Calculated properties

Crystal & Symmetry & Case & Method & Remark & CTL (+1/0) referenced to the valence band edge, cell volume changed hydrostatically by -1.5% [eV] & CTL (+1/0) referenced to the valence band edge, cell volume changed hydrostatically by +1.5% [eV] & ε(+1/0) − E_VBM at -2% biaxial (001) strain [eV] & ε(+1/0) − E_VBM at +2% biaxial (001) strain [eV] & (+1/0) charge transition level above the VBM at -1% strain under uniaxial stress along [100], most favorable defect orientation [eV] & (+1/0) charge transition level above the VBM at +1% strain under uniaxial stress along [100], most favorable defect orientation [eV] \\
\hline
wurtzite GaN & P63mc & Mn on Ga's site, in its lowest form at each charge & HSE06 hybrid DFT & not checked against measurements & 0.917 & 0.855 & 0.959 & 0.698 & 0.846 & 0.865 \\